DFT results

beta-Ga2O3 in C2/m, No. 12, N_O center, on the O site with 3 Ga neighbours at a mean 1.91 Å, net spin 0 μB at charge +3 and 1 μB at charge +2, in a metastable form at charge +3
functional: r2SCAN meta-GGA
remark: one charge is never the lowest (negative U); a lower electronic state was found; one charge would lose its carrier to a band; this method missed its lab check
charge-state transition level (3+/2+) referenced to the VBM: -0.25 eV
charge-state transition level (3+/2+) under the CBM: 3.27 eV

amorphous Al2O3 with 7.2 OH per nm², reaction [C6H6N]* + WCl5 → Cl* + [C6H6N]WCl4 at a full inhibitor layer of aniline (bound by aniline + OH* → C6H6N* + H2O; 4.5 per nm²), less one molecule per cell,, 1.11 nm² cell, gas at 10 Pa
functional: transition-state theory on optB88-vdW//r2SCAN+rVV10
remark: not checked against measurements; one patch of a glass that a learned potential made; the slab has a lower form; with estimated vibrations
Arrhenius activation energy at 400 °C, relative to the adsorbed state: 0.53 eV
log10(k/s⁻¹) from the adsorbed state at 400 °C: 6.9
log10 of the reactive uptake coefficient at 400 °C: -4.8